In2PdY (Cmcm) | r2SCAN | calculated band gap: 0.00 eV
LiCuNi2V2O8 (C2/m) | HSE06 | calculated band gap: 2.79 eV
Nd2O2(CN2) (neodymium dioxymonocyanamide) (P-3m1) | r2SCAN+D4 (remark: 4f levels left out) | calculated band gap: 4.14 eV
BaCa2H6 (P4/nmm) | r2SCAN | calculated band gap: 1.30 eV